Calculations on V in Im-3m (started as R-3m) with RPA@r2SCAN yield a structural energy difference ΔE relative to the bcc phase of 0.40 meV atom⁻¹.